DFT results

crystal & symmetry & case & functional & remark & result \\
\hline
lanthanum-substituted ZrO2 in the polar oIII phase (Pca2_1, 12.5 cat.% dopant aggregated on neighboring cation sites, compensated by V_O on 3.12% of the O sublattice) & - & Zr28La4O62 supercell, zero stress & r2SCAN+rVV10 & not checked against measurements; the polar phase is strongly distorted & unit-cell parameter a 5.298 angstrom; unit-cell dimension along the b axis 5.138 angstrom; lattice constant c 5.184 angstrom \\
one Ru atom filling a single Al vacancy 2.1 Å beneath the Al/Co-terminated (110) facet of CoAl & - & - & RPBE on rescaled rev-vdW-DF2 geometries & the same calculation in rev-vdW-DF2 missed its lab check on pure metals; magnetic, but relaxed without spin; reference state: magnetic, but relaxed without spin & segregation energy ΔE_seg referenced to a like site 4.1 Å beneath the surface (negative values favour this site) -0.41 eV \\
hexagonal lanthanum(III) oxide & - & cobalt at the lanthanum position, energetically preferred configuration in each charge state & HSE06 & the supercell may bias an open shell's anisotropy; not checked against measurements & change in defect formation energy at -1.5% volumetric strain under hydrostatic deformation, charge state 0 -34 meV; change in defect formation energy at +1.5% volumetric strain under hydrostatic deformation, charge state 0 14 meV; change in defect formation energy at -2% biaxial strain in the (001) plane for charge state 0 -402 meV; change in defect formation energy at +2% biaxial strain in the (001) plane for charge state 0 255 meV; ΔE_form (-1% strain, uniaxial stress ∥ [100], q = 0, most stable orientation) -40 meV; ΔE_form (+1% strain, uniaxial stress ∥ [100], q = 0, most stable orientation) 14 meV \\
non-crystalline In-Ga oxide of metal composition In:Ga = 1:1 & - & O atom (bonded to 2 In and 1 Ga; 2.35 Å from the defect) at an O vacancy (charge 0; the missing O was bonded to 1 In and 3 Ga; nearest metals In at 1.5 Å, Ga at 1.6 Å, Ga at 2.7 Å, Ga at 2.7 Å and Ga at 3.1 Å) & LAK on r2SCAN geometries & such values missed their lab check; a learned potential made the glass; includes a lasting rearrangement of the glass & ¹⁷O quadrupolar coupling constant C_Q 5.74 MHz \\
low-density amorphous InGaZnO4 (4.75 g/cm³) & - & O atom (neighbours Ga at 1.82 Å (which has 3 O), Ga at 1.89 Å (4 O), In at 2.22 Å (5 O); 2.98 Å from the defect) at an O vacancy (charge +2; the missing O was bonded to 1 Ga and 2 Zn; nearest metals Ga at 2.5 Å, Zn at 2.8 Å, Zn at 2.9 Å, In at 3.0 Å and Ga at 3.7 Å) & HSE06 on r2SCAN geometries & such values missed their lab check; a learned potential made the glass & ¹⁷O quadrupolar coupling constant C_Q 5.46 MHz; asymmetry ηQ of the quadrupole coupling tensor 0.26 \\
cubic diamond (carbon) & - & substitutional nitrogen impurity, energetically preferred configuration in each charge state & HSE06 & - & relaxation volume of the defect with charge -1, electron chemical potential at the VBM 2.4 Å³; relaxation volume of the defect with charge -1, electron chemical potential at the CBM 1.5 Å³; slope of defect formation energy vs. (001) biaxial tensile strain, charge state -1, Fermi level at VBM -122 meV/%; lowest slope of formation energy vs. tensile strain among defect orientations, uniaxial stress along [110], charge -1, Fermi level at the valence band maximum -176 meV/%; max ∂E_form/∂ε for [110] uniaxial stress, tension positive, maximum taken over orientations, charge state q = -1, εF = VBM 55 meV/% \\
O vacancy near the interface of monoclinic HfO2(001) on amorphous SiO2 & - & 0.6 Å into the amorphous SiO2 from interface 1, total charge +1, reaction: H in the O vacancy → the vacancy + H on a nearby anion & r2SCAN + harmonic transition-state theory & one path at one site in one model; only H's modes are counted, with one too many at the saddle; no tunnelling; not checked against measurements & ratio of forward rate constants for H and D, kf(H)/kf(D), at 125 °C 1.3; ratio of forward rate constants for H and D, kf(H)/kf(D), at 400 °C 1.1; kH/kD for the reverse reaction at 125 °C 2.5; kH/kD for the reverse reaction at 400 °C 1.7 \\
face-centered cubic metallic rhodium & - & migration of the Nb_Rh–V_Rh pair, path: the lowest for long-range travel & PBEsol & - & migration barrier 2.01 eV \\
polar orthorhombic (Pca21) HfO2 with Si on 6.25% of the cation sites & - & stress-free, one quasi-random Hf30Si2O64 cell, lowest unconstrained path found for polarization reversal in 32 formula units & HSE06 on r2SCAN+rVV10 geometries & not checked against measurements; the path passes a structure below both polar states & barrier height for polarization switching 12.4 meV per formula unit \\
initially bare bixbyite In2O3(111), after adsorbing 3.4 HBr per nm² & - & 1.78 nm² cell & r2SCAN+rVV10 & from a provisional projection & ICOHP_avg,before of retained In–O back bonds for surface In that ends up bonded to 1 added Br -3.83 eV; post-modification mean ICOHP of surviving back bonds to O at surface In bonded to 1 added Br -3.40 eV \\
Ga3Rh & P42/mnm & DFT-r2SCAN optimised crystal structure & HSE06 + Boltzmann transport with a constant relaxation time & the same calculation in r2SCAN missed its lab check on Hall coefficients for a constant mean free path; a component's sign depends on the scattering that is assumed & ordinary low-field Hall coefficient RH for B ∥ a at 295 K (negative for electrons) -0.488 ×10⁻¹⁰ m³/C; ordinary weak-field Hall coefficient at 295 K with the field along the c axis (negative for electron-like carriers) -35.8 ×10⁻¹⁰ m³/C; directional mean of the ordinary Hall coefficient for ωcτ ≪ 1 at 295 K (RH < 0 for electrons) -12.3 ×10⁻¹⁰ m³/C \\
non-crystalline Ga-Zn oxide of metal composition Ga:Zn = 5:1 & - & Zn atom (bonded to 4 O; to 5 O without the defect; 2.53 Å from the defect) at an O vacancy (charge 0; the missing O was bonded to 2 Ga and 2 Zn; nearest metals Ga at 1.5 Å, Ga at 1.7 Å, Zn at 2.5 Å, Zn at 2.6 Å and Ga at 3.3 Å) & HSE06 on r2SCAN geometries & such values missed their lab check; a learned potential made the glass & ⁶⁷Zn quadrupole coupling constant (C_Q) 35.3 MHz \\
CH3Cl/δ-Ni2Si(100) (Ni-terminated, axes b < a < c) & - & - & detailed balance with unit sticking on RPBE//rev-vdW-DF2 & the same calculation in rev-vdW-DF2 missed its lab check on binding energies & lg(k_des/s⁻¹) at T = 200 °C 13.2; lg(k_des/s⁻¹) at T = 300 °C 13.5; lg(k_des/s⁻¹) at T = 400 °C 13.6 \\
H2S on clean Si(111)-(2×2) with adatoms and rest atoms & - & molecular adsorbate, areal density 0.65 nm⁻² & RPBE-D3//r2SCAN+rVV10 & the same calculation in r2SCAN+rVV10 missed its lab check; at best metastable, as a reacted form is lower in r2SCAN+rVV10 & adsorbate binding energy Eb (more negative = stronger binding) -0.32 eV \\
gas-phase reaction TaBr2 → TaBr + Br & - & - & a collision-limit estimate on r2SCAN-D4//PBE0-D3(BJ) & not checked against measurements; a ground state's spin is unsure; spin-orbit coupling is treated only roughly & upper bound on log10(k∞/s⁻¹) at 200 °C -35.5; upper bound on log10(k∞/s⁻¹) at 300 °C -26.4; upper bound on log10(k∞/s⁻¹) at 400 °C -20.1 \\
4H-carborundum & - & gadolinium at the carbon position, Wyckoff 2a site, 4-fold coordinated by Si, mean neighbour distance 1.89 Å & HSE06 & a further charge may be stable; not checked against measurements & lowest value of q among the stable charge states -1 e \\